Computed values

amorphous InGaZnO4 (cooled at 3 K/ps), Ga atom (bonded to 5 O at 1.86 to 2.08 Å), defect-free, quenched sample 7 | LAK on r²SCAN geometries (remark: such values missed their lab check; a learned potential made the glass) | ⁷¹Ga C_Q 19.6 MHz